Q: What does DFT-PBE give for Cd1 Mg2 O4 Zn1 (Pm, No. 6) ((001) in-plane biaxial strain of -0.8%)?
A: The electron effective mass m* is 0.25 m0.

Q: What does MACE-MPA-0 (machine-learned potential) give for Nb1 O1 Se1 (Cmmm, No. 65)?
A: The formation enthalpy is -1.53 eV/atom.

Task: estimate the DFT-PBEsol result for Ge15 Si1 (P3m1, No. 156) ((0001) in-plane biaxial strain of -1%) (remark: doubtful).
Answer: strain energy per atom 2.327 meV per atom

Task: estimate the PET-MAD-S 1.6 (machine-learned potential) result for YPd2Si2 (I4/mmm) (on the lattice of YNi2Si2).
Answer: elastic stiffness c44 119.4 GPa, Poisson's ratio (Hill) 0.335, v_L (polycrystal) 6.513 km s⁻¹, v_t (polycrystal) 3.243 km s⁻¹ and Debye temperature (elastic) 441.4 K

Q: What does GFN1-xTB (tight binding) give for 2H-SiC (P63mc) (started as wurtzite)?
A: The computed lowest direct bandgap is 4.221 eV.
When SiC (cubic, F-43m) is measured, the smallest direct gap is 6.0 eV (300 K).

Task: estimate the DFT (r2SCAN) result for Al1 B1 N3 Sc1 (P3m1, No. 156).
Answer: computed lowest direct bandgap 3.160 eV

Q: What does vdW-DF-cx give for delta-niobium nitride (with the lattice vectors of ZrN)?
A: The computed band gap is 0.00 eV.
Experiment gives unstrained NbN (δ, cubic, Fm-3m) a band gap of 0 eV (a metal, no gap).

Task: estimate the DFT-PBEsol result for In5P3As2 (R3m) (at 1.5 GPa).
Answer: a-axis lattice constant 4.181 Å, lattice constant c 51.22 Å, ρ 5.247 g/cc, average nearest-neighbor distance 2.543 Å, shortest center-to-vertex distance in the As coordination polyhedron 2.586 Å and longest As bond length in the first coordination shell 2.610 Å

Q: What does DFT (r2SCAN) give for Ga3P2Sb (P3m1)?
A: The Hill-averaged shear modulus G_H is 46.10 GPa, the Young's modulus (Voigt–Reuss–Hill average) is 114.5 GPa, the elastic stiffness c11 is 140.8 GPa, the elastic stiffness c12 is 42.10 GPa and the elastic stiffness c13 is 35.27 GPa.

Q: What does DFT-PBEsol give for layered lithium niobite ((11-20) in-plane biaxial strain of -1%) (remark: without LO-TO splitting)?
A: The highest phonon wavenumber at q = 0 (without LO–TO splitting) is 713 cm⁻¹.

Task: estimate the DFT (r2SCAN) result for Cd4 S3 Te1 (P3m1, No. 156).
Answer: volume 27.7 Å3/atom

Q: What does DFT (LDA) give for rhombohedral BTO?
A: The computed band gap is 2.06 eV.
Measurements on BaTiO3 (P4mm) find a band gap of 3.2 eV (undoped).

Q: What does PBE+D3(BJ) give for 1T-SnSSe?
A: The elastic stiffness c13 is 15.90 GPa, the elastic stiffness c33 is 31.74 GPa, the elastic stiffness c44 is 11.28 GPa and the Poisson's ratio (Hill) is 0.247.

Task: estimate the SCAN result for Hf5 Si8 Zr3 (C2, No. 5).
Answer: D(E) averaged from about 0.4 eV below to about 0.4 eV above E_F 0.296 states/eV per atom

Q: What does WC give for Ag2Se (Cmce)?
A: The D(E) averaged from about 0.4 eV below to about 0.4 eV above E_F is 0.110 states/eV per atom.

Task: estimate the optB88-vdW result for Al3 N8 V3 (R-3m, No. 166) (remark: doubtful: it includes the strain energy of another functional's geometry).
Answer: formation enthalpy -1.29 eV/atom

Q: What does DFT-PBEsol give for Ge1 Si1 Sn2 (C222, No. 21)?
A: The a-axis lattice constant is 3.010 Å, the lattice parameter b is 7.621 Å, the lattice constant c is 7.612 Å, the ρ is 6.430 g/cc and the average nearest-neighbor distance is 2.777 Å.

Task: estimate the SevenNet-0 (machine-learned potential) result for Mn6CdGaC2 (P4/mmm).
Answer: Hill-averaged shear modulus G_H 37.16 GPa, Young's modulus (Voigt–Reuss–Hill average) 101.4 GPa, elastic stiffness c11 176.2 GPa, elastic stiffness c12 91.64 GPa, elastic stiffness c13 94.50 GPa and elastic stiffness c33 212.2 GPa

Q: What does DFT-PBEsol give for K6 Mn1 O4 (P6₃mc, No. 186) (ferromagnetically ordered)?
A: The a-axis lattice constant is 8.453 Å, the lattice constant c is 6.514 Å, the ρ is 2.913 g/cc and the average nearest-neighbor distance is 2.367 Å.

Q: What does DFT-PBEsol give for O8 Ti3 Zr1 (C222, No. 21) (+3% uniaxial deformation along [001], cell otherwise fixed)?
A: The electron effective mass m* is 0.65 m0.

Task: estimate the MACE-MPA-0+D3(BJ) (machine-learned potential) result for Al1 As2 In7 P6 (Pm, No. 6).
Answer: volume 25.8 Å3/atom

Q: What does DFT-PBE give for Fe1 Ni1 (P3m1, No. 156)?
A: The product of resistivity and electron mean free path, averaged over directions is 7.659 10⁻¹⁶ Ω m², the basal-plane ρλ is 6.493 10⁻¹⁶ Ω m² and the ρ_0 × λ (∥ c) is 11.95 10⁻¹⁶ Ω m².

Q: What does DFT-PBEsol give for Ge1 O8 Si3 (C2, No. 5) (-3% axial strain in the [001] direction)?
A: The a-axis lattice constant is 7.107 Å, the lattice parameter b is 7.100 Å, the lattice constant c is 6.800 Å, the ρ is 2.758 g/cc, the average nearest-neighbor distance is 1.634 Å and the shortest center-to-vertex distance in the O coordination polyhedron is 1.620 Å.

Q: What does DFT (LDA) give for C3 Si1 (Pmm2, No. 25) (P = 4 GPa)?
A: The D(E) averaged from about 0.2 eV below to about 0.2 eV above E_F is 0.059 states/eV per atom.

Q: What does DFT-PBE give for Nb1 O8 Ru3 (Cmmm, No. 65) (-4.5% uniaxial deformation along [100], cell otherwise fixed)?
A: The average nearest-neighbor distance is 1.935 Å, the shortest center-to-vertex distance in the Ru coordination polyhedron is 1.833 Å and the longest Ru bond length in the first coordination shell is 2.034 Å.

Task: estimate the DFT (r2SCAN) result for Lu1 O8 Ta2 Y1 (C2, No. 5) (+3% uniaxial deformation along [010], cell otherwise fixed).
Answer: average nearest-neighbor distance 1.963 Å, shortest center-to-vertex distance in the Ta coordination polyhedron 1.869 Å and longest Ta bond length in the first coordination shell 1.951 Å

Q: What does WC give for O5 W1 Zr1 (I4mm, No. 107)?
A: The formation enthalpy is -2.65 eV/atom.

Task: estimate the PET-OMat-S (machine-learned potential) result for Co1 Ge1 Pt3 Si3 (Pm, No. 6).
Answer: volume 14.8 Å3/atom

Q: What does DFT-PBE give for tetragonal WSi2 (I4/mmm) (-1.6% biaxial strain in the (001) plane)?
A: The a-axis lattice constant is 3.178 Å, the lattice constant c is 7.917 Å, the ρ is 9.972 g/cc, the average nearest-neighbor distance is 2.603 Å, the shortest center-to-vertex distance in the Si coordination polyhedron is 2.603 Å and the longest Si bond length in the first coordination shell is 2.645 Å.
In experiments on unstrained WSi2 (I4/mmm), the density is 9.86 g/cm³. In experiments on unstrained WSi2 (tetragonal, I4/mmm), a = 3.212, c = 7.88 Å.

Q: What does DFT-PBEsol give for Al1 In1 N3 Sc1 (Imm2, No. 44) (+0.8% axial strain in the [001] direction)?
A: The a-axis lattice constant is 3.100 Å, the lattice parameter b is 4.455 Å, the lattice constant c is 9.377 Å, the ρ is 5.868 g/cc, the average nearest-neighbor distance is 2.129 Å and the shortest center-to-vertex distance in the Sc coordination polyhedron is 2.146 Å.

Q: What does DFT-PBEsol give for Ge1 Se1 Sn3 Te3 (R3m, No. 160) ((0001) in-plane biaxial strain of -1%)?
A: The a-axis lattice constant is 8.569 Å, the lattice constant c is 10.99 Å, the ρ is 6.350 g/cc, the average nearest-neighbor distance is 2.840 Å, the shortest center-to-vertex distance in the Sn coordination polyhedron is 2.839 Å and the longest Sn bond length in the first coordination shell is 3.325 Å.

Q: What does DFT-PBE give for N2 Ti1 Zr1 (P4/mmm, No. 123)?
A: The elastic stiffness c13 is 117.6 GPa, the elastic stiffness c33 is 552.2 GPa, the elastic stiffness c44 is 136.9 GPa, the Poisson's ratio (Hill) is 0.237, the v_L (polycrystal) is 8.704 km s⁻¹ and the v_t (polycrystal) is 5.113 km s⁻¹.